DFT results

Compound	Case	Method	Remark	Result
AlN (10-10) surface, otherwise clean	reaction Al(CH3)3(g) + NH2* → NH(Al(CH3)2)* + CH4(g) (exchange with a surface group; the two bonds swap partners) at a surface Al atom, H bonded to a neighbouring N, A = 1.23 nm² per cell	HSE06-D3(BJ)//r2SCAN+rVV10	not checked against measurements	activation barrier (from the adsorbed state) 1.76 eV; transition-state energy (relative to the separated reactants) -0.79 eV; reverse barrier (from the adsorbed products) 2.28 eV
NH2/NH-terminated β-Si3N4(0001) (6.0 and 6.0 nm⁻², respectively)	reaction N-H* + Si(NCO)4 → N-Si(NCO)3* + HNCO (first ligand exchange), calculated in a cell of 1.50 square nanometers	HSE06-D3(BJ)//r2SCAN+rVV10 with a ωB97M-V cluster correction	r2SCAN+rVV10 missed its lab check on barriers	activation barrier (from the adsorbed state) 0.21 eV; transition-state energy (relative to the separated reactants) -0.51 eV; reverse barrier (largest rise from a minimum to a saddle) 0.63 eV; overall barrier (largest rise from any state to a later one, desorption included) 0.51 eV
clean InN(000-1) with a 2×2 In-adatom reconstruction	reaction Ga(CH3)3(g) → Ga(CH3)2* + CH3* (dissociative adsorption; Ga(CH3)2 goes to the N rest atom and CH3 to the In adatom) at an adatom and the nearest rest atom (bare In and bare N), cell cross-section 1.30 nm² parallel to the surface	r2SCAN+rVV10	this method missed its lab check on barriers	activation barrier (from the adsorbed state) 0.02 eV; transition-state energy (relative to the separated reactants) -2.37 eV; reverse barrier 0.91 eV
clean GaN(10-10)	reaction NH3(g) → NH2* + H* (dissociative adsorption; NH2 goes to the Ga atom and H to the N atom) at two top atoms that face each other across a trough (bare Ga and bare N), 1.32 nm² cell	HSE06-D3(BJ)//r2SCAN+rVV10	r2SCAN+rVV10 missed its lab check on barriers	activation barrier (from the adsorbed state) 0.21 eV; transition-state energy (relative to the separated reactants) -1.43 eV; reverse barrier 0.27 eV
MgCl2 (10-14)	ligand transfer Cl* + Ga(CH3)3 → CH3* + GaCl(CH3)2, which hands CH3 to a top Mg atom (originally bonded to 5 Cl), simulation cell with a 1.56 nm² cross-section parallel to the surface	HSE06-D3(BJ)//r2SCAN+rVV10	r2SCAN+rVV10 missed its lab check on barriers; no saddle was found	activation barrier (from the adsorbed state) 2.02 eV; overall barrier (largest rise from any state to a later one, desorption included) 2.02 eV
InGaZnO4 in the amorphous state	reaction Ga-O + H2O → Ga-OH + H-O of one molecule with one Ga-O bond, representative Ga–O bond of 1.87 Å, attacked Ga 5-coordinated by O, leaving O bonded to 1 Ga, 2 Zn and 1 In at 103°, 106° and 131° to the bond	r2SCAN+rVV10	barely checked against measurements; a learned potential made the glass; other bonds change too; probably about 0.2 eV too low, to judge by coupled cluster on molecules; the search is unsure in glasses with a metal; includes the molecule's move from another atom, where it may react more easily; the attacked bond doesn't fully break	activation barrier (from the molecule's lowest state beside the bond) 1.20 eV
(101) face of α-cristobalite (SiO2) bearing 4.9 single silanols (≡Si–OH) per square nanometre	reaction O-Ta(NMe2)2(OH)2* + H2O → O-Ta(NMe2)(OH)3* + HNMe2 (co-reactant's ligand exchange; following O-H* + Ta(NMe2)5 → O-Ta(NMe2)4* + HNMe2 and then O-Ta(NMe2)4* + H2O → O-Ta(NMe2)3(OH)* + HNMe2 and then O-Ta(NMe2)3(OH)* + H2O → O-Ta(NMe2)2(OH)2* + HNMe2; the grafted Ta is bonded to one O and one OH of the surface), calculated in a cell of 1.63 square nanometers	HSE06-D3(BJ)//r2SCAN+rVV10 with a ωB97M-V cluster correction	r2SCAN+rVV10 missed its lab check on barriers	activation barrier (from the adsorbed state) 0.44 eV; transition-state energy (relative to the separated reactants) -0.29 eV; reverse barrier (from the adsorbed products) 1.18 eV; overall barrier (largest rise from any state to a later one, desorption included) 1.38 eV
adsorbate-free β-Mo2N(001)	etch step CH3F(g) → CH3 (on 1 Mo) + F (on 1 Mo) (CH3F breaking its C-F bond), simulation cell with a 1.44 nm² cross-section parallel to the surface	rev-vdW-DF2//r2SCAN+rVV10	not checked against measurements; its electronic state is in doubt; r2SCAN+rVV10's magnetism here may be an artefact; the surface is metastable, as it has a lower form	activation barrier (from the adsorbed state) 0.70 eV; transition-state energy (relative to the separated reactants) 0.26 eV; reverse barrier 2.43 eV; overall barrier (largest rise from any state to a later one) 0.70 eV
amorphous Si2N2O surface bearing 1.7 NH2 groups, 3.4 OH groups and 3.4 NH groups per square nanometer	etch step (*N)(*O)2SiF + HF(g) → (*N)(*O)SiF2 + *OH (HF breaking the Si-O back bond, with a neighbouring group of the surface as the proton's relay), reacting Si with initial Si–F 1.59 Å, Si–O 1.62 and 1.62 Å and Si–N 1.70 Å, 1.62 Å bond cleaved, 1.18 nm² supercell	HSE06-D3(BJ)//r2SCAN+rVV10	r2SCAN+rVV10 missed its lab check on barriers; its edge-sharing tetrahedra may be unusually reactive; one patch of a glass that a learned potential made; one site of one small amorphous model; the saddle may be that of another motion; the surface is metastable, as it has a lower form	activation barrier (from the adsorbed state) 2.00 eV; transition-state energy (relative to the separated reactants) 1.24 eV; reverse barrier 1.55 eV
otherwise clean GaN(10-10) slab with a single Sc atom in the nearest like top site that has no bond to the site	reaction H* + H* → H2(g) (recombinative desorption) at two bonded surface atoms (Ga-H and N-H), cell cross-section 1.32 nm² parallel to the surface	r2SCAN+rVV10	this method missed its lab check on barriers	activation barrier 2.46 eV; reverse barrier (from the adsorbed products) 0.76 eV
H-covered Ge(111) with one adatom bound to each topmost Ge	etch step (*Ge)SiH3 + HF(g) + H2O(g) → *GeH + H2O(g) + SiH3F(g) (HF breaking the last Si-Ge back bond, with H2O as the proton's relay), computational cell spanning 1.25 nm² in the surface plane	r2SCAN+rVV10	this method missed its lab check on barriers	activation barrier (from the adsorbed state) 0.97 eV; transition-state energy (relative to the separated reactants) 0.24 eV; reverse barrier (from the adsorbed products) 1.49 eV
pristine (110) facet of AlAs	reaction H2Se(g) → SeH* + H* (dissociative adsorption; SeH goes to the Al atom and H to the As atom) at two bonded surface atoms (bare Al and bare As), calculated in a cell of 1.36 square nanometers	r2SCAN+rVV10	this method missed its lab check on barriers	activation barrier (from the adsorbed state) 0.72 eV; transition-state energy (relative to the separated reactants) -0.36 eV; reverse barrier 1.01 eV